r2SCAN+rVV10 gives a free-standing (101) film of 8 cation layers cut from polar orthorhombic (Pca21) HfO2 (polar axis c, with 1 × (O replaced by 2 Cl) on each face per 36 Å² cell) (remark: not checked against measurements; includes the effect of the field from its faces' net charge; it may have no barrier to the lower form; only metastable) an excess stress per surface in the direction of the 5.01 Å cell edge (positive values tensile) of -2.48 N/m, an excess stress per surface transverse to the 5.01 Å cell edge (positive values tensile) of 0.88 N/m and a magnitude of the excess shear force per unit length per face along the 5.01 Å cell edge of 0.64 N/m.